Computed values

## tetragonal SiSe₂ (space group I-42d, tetragonal)
r²SCAN and r²SCAN+rVV10 results
remark: signs depend on the cell's orientation
ionic contribution to the Pockels coefficient r41: -0.89 pm/V
ionic contribution to the Pockels coefficient r63: -0.43 pm/V

## alpha-P₃N₅ (space group C2/c, monoclinic)
r2SCAN meta-GGA results
fixed-lattice el-ph contribution to dE_g/dT at room temperature: -0.42 meV/K
zero-point vibrational correction to the bandgap without lattice expansion: -499 meV
constant-volume vibrational band-gap renormalisation at room temperature: -558 meV

## monoclinic magnesium beryllium selenide MgBe₂Se₃ (space group Cc, monoclinic)
r2SCAN meta-GGA results
average frequency weighted by the Mg partial VDOS: 265 cm^-1
average frequency weighted by the Be partial VDOS: 441 cm^-1
average frequency weighted by the Se partial VDOS: 157 cm^-1

## ε-TaN (space group P-62m, hexagonal), p-type carriers
r²SCAN + SOC results
remark: The undoped crystal's own electrons and holes change the coefficient by 10 μV/K or more up to 10²⁰ per cm³ at 300 K, up to 10²¹ at 600 K and up to 10²¹ at 900 K, and the second set's often at heavier doping and lower temperature too. Those values, of which some even have their sign reversed, hang on the overlap, and on giving electrons and holes the same relaxation time. r2SCAN can close a real gap. HSE06 gives these bands no gap
Seebeck coefficient α for a doping density of 1e+18/cm³ at 900 K: -3 uV/K
Seebeck coefficient α for a doping density of 1e+19/cm³ at 900 K: -3 uV/K
Seebeck coefficient α for a doping density of 1e+20/cm³ at 900 K: -3 uV/K
Seebeck coefficient α for a doping density of 1e+21/cm³ at 900 K: -1 uV/K

## PtSnSe4 (space group C2/m), at 600 K
r²SCAN+rVV10 results
median phonon group velocity (heat-carrying modes, κ_max direction): 2.1 km/s
median heat-carrier lifetime in the most thermally conductive direction: 14 ps

## cubic hafnium carbide Hf₂C (space group Fd-3m, cubic)
PBEsol + SOC results
ħω_p: 2.9 eV
rms Fermi velocity: 0.41 ×10⁶ m/s
density of states at the Fermi level for both spins: 0.32 per eV per atom
λ_ep: 0.16
electron-phonon coupling parameter for transport: 0.19
phonon energy at 50% of the integrated transport EPC strength λ_tr: 18 meV

## rhombohedral potassium manganese chromium oxide K₃MnCrO₈ (space group R3m, rhombohedral)
r2SCAN meta-GGA results
wavenumber of the highest-lying longitudinal polar phonon: 1027 cm^-1

## trigonal Zn₂Sr₂O₂TeS (space group P3m1, trigonal)
r²SCAN + SOC results
remark: The undoped crystal's own electrons and holes change the coefficient by 10 μV/K or more up to 10¹⁸ per cm³ at 900 K, and the second set's often at heavier doping and lower temperature too. Those values hang on the gap, and on giving electrons and holes the same relaxation time. r2SCAN usually makes a gap too narrow. HSE06 gives these bands a gap of 1.30 eV
600 K intrinsic carrier concentration: 5.9e+15 per cm³
900 K intrinsic carrier concentration: 1.7e+17 per cm³

## Ba3Sr4O7 (space group Immm)
r2SCAN meta-GGA results
formation energy: -2.85 eV per atom

## Mn2Ge3O8 (space group C2/m)
r²SCAN+U results
atomic volume: 10.7 Å^3/atom

## LiMgPO4 (space group Pnma)
r2SCAN meta-GGA results
c_v at 298 K: 0.912 kJ/(kg K)

## trigonal MoW₂Se₄S₂ (space group P3m1, trigonal)
HSE06 + SOC results
600 K intrinsic carrier concentration: 1.3e+16 per cm³
900 K intrinsic carrier concentration: 3.4e+17 per cm³

## rhombohedral In₂O₃
r2SCAN meta-GGA results
elastic compliance sum S11 + S12 at 0 K: 3.07 1/TPa
s13(0 K): -1.59 1/TPa
s33(0 K): 6.12 1/TPa

## orthorhombic gold oxide Au₂O₃ (space group Fdd2, orthorhombic), at 300 K
r2SCAN meta-GGA results
median phonon group velocity (heat-carrying modes, κ_max direction): 1.8 km/s
median heat-carrier lifetime in the most thermally conductive direction: 54 ps

## monoclinic silver manganese oxide AgMnO₂ (space group C2/m, monoclinic), at 300 K
r²SCAN+U results
cubic-to-harmonic force ratio in percent at classical thermal displacements: 17
100 × τ_4ph⁻¹/τ_total⁻¹ for heat-carrying modes: 15
wave-like tunneling share of κ_L in percent: 1

## tetragonal hafnium titanium palladium antimonide Hf₂TiPd₄Sb₄ (space group I-42m, tetragonal)
r2SCAN meta-GGA results
vibrational frequency with the highest IR intensity: 231 cm^-1
band strength A of the most intense IR absorption: 512 km/mol
infrared intensity sum: 1698 km/mol
wavenumber of the highest-lying longitudinal polar phonon: 239 cm^-1